First-principles data

[HSE06 on r2SCAN geometries] amorphous phase of InGaZnO4 (3 K/ps quench), O atom (bonded to 1 In and 3 Zn at 1.93 to 2.15 Å), quenched structure 5, no defects (remark: such values missed their lab check; a learned potential made the glass): ¹⁷O C_Q = -3.13 MHz
[B2GP-PLYP-D3(BJ)//ωB97X-D3(BJ)] gas-phase dissociative ionization e⁻ + BH2(NHtBu) → BH(NHtBu) + H⁺ + 2 e⁻ (remark: not checked against measurements): thermochemical onset at 0 K = 17.99 eV
[rev-vdW-DF2] the reaction Rh(EtCp)(chd)* + O* → Rh(cyclo[CH2CHCHCHCHCH])(EtCp)* + OH* on Rh(111), chd: 1,3-cyclohexadiene (remark: this method puts whole depositions too far uphill): ΔE of reaction with adsorbates at infinite separation = -1.97 eV
[detailed balance with unit sticking on rev-vdW-DF2] H2O2 adsorbed on the Ni(111) surface (remark: this method missed its lab check on binding energies): base-10 logarithm of the desorption rate constant in s⁻¹ at 200 °C = 9.8, base-10 logarithm of the desorption rate constant in s⁻¹ at 300 °C = 10.7, base-10 logarithm of the desorption rate constant in s⁻¹ at 400 °C = 11.3
[PBEsol ΔSCF on HSE06 geometries] Al2O3 on arsenic-terminated (001) GaAs, As atom (bonded to 2 Ga at 2.49 to 2.54 Å and 1 As at 2.53 Å; 0.8 Å into the GaAs from the interface) in a stack (remark: atoms' shifts narrowly missed their lab check; one small model of the interface): arsenic 3d binding energy minus its average over the interior of the GaAs = 0.15 eV, initial-state As 3d CLS (vs. GaAs interior average) = 0.16 eV, As 3d binding-energy shift due to final-state effects (reference: average line inside the GaAs) = -0.01 eV
[r2SCAN+rVV10] hydroxylated α-cristobalite SiO2(101) with 4.9 single silanols per nm², reaction O-HfI3* + H2S → O-HfI2(SH)* + HI (co-reactant's ligand exchange; following O-H* + HfI4 → O-HfI3* + HI; the grafted Hf is bonded to one O and one OH of the surface), slab model with a 1.63 nm² lateral cell: length of the newly formed Hf-S bond in the product = 2.46 Å
[rev-vdW-DF2] gaseous Al(C8H20N3)H2 (C8H20N3 has SMILES CN(C)CC[N-]CCN(C)C), from the crystal with space group Pbcn, 4 formula units per primitive cell: total dipole moment = 1.16 D, mean r(Al–N) = 2.072 Å
[r2SCAN+rVV10] a regular Si-Si bond near the interface of SiO2 on Si(001), 0.2 Å into the amorphous SiO2 from interface 2, total charge 0, reaction: Si-Si + H2O → Si-OH + H-Si (remark: one path at one site in one model; the bonds that change differ from those named; an end point may not be fully relaxed; not checked against measurements): energy of the initial state with respect to the neutral site plus free H2O = -0.38 eV, apparent reaction barrier measured from the isolated neutral site and gaseous H2O = 1.86 eV, E_FS relative to neutral site + H2O(g) = -0.03 eV
[hybrid DFT (HSE06)] N on O's site in amorphous In-Ga oxide (In:Ga = 3:1), at an O site originally bonded to Ga at 1.82 Å, In at 2.23 Å, In at 2.24 Å (remark: a learned potential made the glass; not checked against measurements, and a related check on crystals missed; the RPA puts such levels lower in energy; one site in one model): (+/-) CTL below the CBM = 0.47 eV
[RPBE at r2SCAN's lattice] corundum (Al2O3), carbon-for-aluminum substitution next to an oxygen self-interstitial, C1 geometry, q = +2: average C–O bond length over 3 bonds to the defect C = 1.393 Å, length of the defect's O-O bond = 1.427 Å
[RPBE ΔSCF on r2SCAN+rVV10 geometries] clean (0001) surface of ruthenium, surface Ru atom (bonded to H and 9 Ru, and to Si of the adsorbate; 0.1 Å above the adsorbate-free surface's top heavy atom; one of 3 alike) beside reacted SiH3(NMe2) (split into C2H6NSi (on Ru) and 3 × H (on Ru)), θ = 0.99 nm⁻² (remark: its lab check passed, but had no case like this; other products may be lower): Ru 3d5/2 binding energy (referenced to the Fermi level, calibrated to one measured line) = 279.63 eV, Ru 3d5/2 core-level shift with respect to the substrate line = -0.37 eV
[HISS] beta-Si3N4 (space group P63/m, No. 176), interstitial platinum atom, total magnetic moment 0 μB for q = +2 and 1 μB for q = +1 (remark: the spin is unsure; a lower electronic state was found; such values missed their lab check): relaxation energy in charge state +2, from the equilibrium geometry of charge state +1 = 1.11 eV, Huang-Rhys parameter for charge state +2, from the relaxed geometry of charge state +1 = 18, accepting-mode phonon energy ħΩ for charge state +2, along the +2/+1 configuration coordinate = 56 meV, relaxation energy in charge state +1, from the equilibrium geometry of charge state +2 = 1.17 eV, Huang-Rhys parameter for charge state +1, from the relaxed geometry of charge state +2 = 21, accepting-mode phonon energy ħΩ for charge state +1, along the +2/+1 configuration coordinate = 50 meV